DFT results

| Crystal | Case | Method | Remark | Result |
|---|---|---|---|---|
| α-cristobalite SiO₂(101) with a surface NH₂ density of 4.9 nm⁻² | band of the antisymmetric N-H stretch of weakly hydrogen-bonded NH2 bonded to Si (one mode per cell) at the reacting site before the step N-H* + SiMe3(NMe2) → N-SiMe3* + HNMe2, in-plane cell area of 1.6 nm² | PBEsol | not checked against measurements; one of several forms of this termination | infrared intensity (per cell, field normal to the surface) 8.4 km/mol |
| Si(001)-2x1 with a chemisorbed H layer | band of the rock of BH2 bonded to two Si (one mode per cell) at the reacting site after the step BH3(g) + H* → BH2* + H2(g) (at a surface Si atom), in-plane cell area of 2.4 nm² | rev-vdW-DF2 | not checked against measurements; the product may have lower forms | infrared intensity (per cell, field normal to the surface) 0.0 km/mol |
| β-Si3N4(0001) with 6.0 Si-H and 6.0 NH per nm² | band of the antisymmetric Si-N stretch of NH bonded to two Si (mixed with the bend of SiH bonded to three N; bend of NH bonded to two Si; 9 modes per cell), 1.5 nm² cell | PBEsol | not checked against measurements; rough, from few k-points | infrared intensity (per cell, summed over both in-plane directions) 2200 km/mol |